CaNb₃O₈ (#8) was studied in PBEsol+U, where its effective e_33 along the optimum direction equals 1.42 C/m2, its abs(d_h) equals 5.5 pC/N, its maximum longitudinal g coefficient equals 74.1 mV m/N, its largest squared thickness coupling factor equals 3.5 % and its largest effective e_31 of a substrate-clamped film equals 3.33 C/m2.
stannite Cu2ZnGeS4 (I-42m) was studied in DFT-r2SCAN, where its effective e_33 along the optimum direction equals 0.09 C/m2, its maximum d_33 over all directions equals 0.9 pC/N, its largest piezoelectric shear constant d equals 1.9 pC/N, its abs(d_h) equals 0.0 pC/N, its maximum longitudinal g coefficient equals 9.2 mV m/N and its largest squared thickness coupling factor equals 0.1 %.
Within r²SCAN+U and HSE06, CaMn₄O₆ (#4) is found to have an effective e_33 along the optimum direction of 0.44 C/m2, a maximum d_33 over all directions of 2.4 pC/N, a largest piezoelectric shear constant d of 3.7 pC/N, an abs(d_h) of 2.1 pC/N, a maximum longitudinal g coefficient of 15.8 mV m/N and a largest squared thickness coupling factor of 0.6 %.
Within DFT-r2SCAN, SrBi2Nb2O9 (Cmc21) is found to have an effective e_33 along the optimum direction of 6.09 C/m2, a maximum d_33 over all directions of 56.4 pC/N, a largest piezoelectric shear constant d of 115 pC/N, an abs(d_h) of 39.0 pC/N, a maximum longitudinal g coefficient of 69.7 mV m/N and a largest squared thickness coupling factor of 37.9 %.
Within DFT-r2SCAN, PdB₂O₄ (#122) is found to have an effective e_33 along the optimum direction of 0.13 C/m2, a maximum d_33 over all directions of 0.6 pC/N, a largest piezoelectric shear constant d of 1.1 pC/N, an abs(d_h) of 0.0 pC/N, a maximum longitudinal g coefficient of 10.6 mV m/N and a largest squared thickness coupling factor of 0.1 %.
Sr2MgGe2O7 (P-421m) was studied in DFT-r2SCAN, where its effective e_33 along the optimum direction equals 0.07 C/m2, its maximum d_33 over all directions equals 1.3 pC/N, its largest piezoelectric shear constant d equals 4.1 pC/N, its abs(d_h) equals 0.0 pC/N, its maximum longitudinal g coefficient equals 16.2 mV m/N and its largest squared thickness coupling factor equals 0.0 %.
Within r²SCAN+rVV10 and r²SCAN, Ag3VSe3S (R3m) is found to have an effective e_33 along the optimum direction of 0.11 C/m2, a maximum d_33 over all directions of 11.8 pC/N, a largest piezoelectric shear constant d of 20.3 pC/N, an abs(d_h) of 1.7 pC/N, a maximum longitudinal g coefficient of 197 mV m/N and a largest squared thickness coupling factor of 0.7 %.
Within r²SCAN and HSE06, Gd2Be2GeO7 (P-421m) is found to have an effective e_33 along the optimum direction of 0.26 C/m2, a maximum d_33 over all directions of 1.5 pC/N, a largest piezoelectric shear constant d of 3.0 pC/N, an abs(d_h) of 0.0 pC/N, a maximum longitudinal g coefficient of 14.4 mV m/N and a largest squared thickness coupling factor of 0.2 %.
Within DFT-r2SCAN, ordered Ga₀.₂₅Al₀.₇₅N (#31) is found to have an effective e_33 along the optimum direction of 1.23 C/m2, a maximum d_33 over all directions of 4.0 pC/N, a largest piezoelectric shear constant d of 5.0 pC/N, an abs(d_h) of 0.5 pC/N, a maximum longitudinal g coefficient of 44.4 mV m/N and a largest squared thickness coupling factor of 4.4 %.
ordered Mg₀.₅Zn₀.₅Te (#156) was studied in r²SCAN+rVV10 and r²SCAN, where its effective e_33 along the optimum direction equals 0.19 C/m2, its maximum d_33 over all directions equals 5.5 pC/N, its largest piezoelectric shear constant d equals 10.3 pC/N, its abs(d_h) equals 0.7 pC/N, its maximum longitudinal g coefficient equals 69.2 mV m/N and its largest squared thickness coupling factor equals 0.7 %.
Within r²SCAN and HSE06, MnGeN2 (Pna21) is found to have an effective e_33 along the optimum direction of 0.60 C/m2, a maximum d_33 over all directions of 3.4 pC/N, a largest piezoelectric shear constant d of 5.0 pC/N, an abs(d_h) of 0.6 pC/N, a maximum longitudinal g coefficient of 34.2 mV m/N and a largest squared thickness coupling factor of 1.2 %.
wurtzite AlP was studied in DFT-r2SCAN, where its effective e_33 along the optimum direction equals 0.10 C/m2, its maximum d_33 over all directions equals 0.7 pC/N, its largest piezoelectric shear constant d equals 1.4 pC/N, its abs(d_h) equals 0.1 pC/N, its maximum longitudinal g coefficient equals 8.4 mV m/N and its largest squared thickness coupling factor equals 0.1 %.
Within DFT-r2SCAN, Sr₂MgHfS₅ (#36) is found to have an effective e_33 along the optimum direction of 0.77 C/m2, a maximum d_33 over all directions of 16.5 pC/N, a largest piezoelectric shear constant d of 14.0 pC/N, an abs(d_h) of 14.3 pC/N, a maximum longitudinal g coefficient of 120 mV m/N and a largest squared thickness coupling factor of 8.6 %.
AgCu2VSe4 (P-42m) was studied in DFT-r2SCAN, where its effective e_33 along the optimum direction equals 0.12 C/m2, its maximum d_33 over all directions equals 4.9 pC/N, its largest piezoelectric shear constant d equals 9.3 pC/N, its abs(d_h) equals 0.0 pC/N, its maximum longitudinal g coefficient equals 72.0 mV m/N and its largest squared thickness coupling factor equals 0.5 %.
BeSiSb2 (I-42d) was studied in r²SCAN+rVV10 and r²SCAN, where its effective e_33 along the optimum direction equals 0.10 C/m2, its maximum d_33 over all directions equals 0.9 pC/N, its largest piezoelectric shear constant d equals 1.6 pC/N, its abs(d_h) equals 0.0 pC/N, its maximum longitudinal g coefficient equals 8.2 mV m/N and its largest squared thickness coupling factor equals 0.1 %.
BiSbTe₂S (#160) was studied in r²SCAN+rVV10 and r²SCAN, where its effective e_33 along the optimum direction equals 0.25 C/m2, its maximum d_33 over all directions equals 7.7 pC/N, its abs(d_h) equals 4.5 pC/N, its maximum longitudinal g coefficient equals 41.9 mV m/N, its largest squared thickness coupling factor equals 0.6 % and its largest squared electromechanical coupling factor for thickness-shear vibration equals 0.3 %.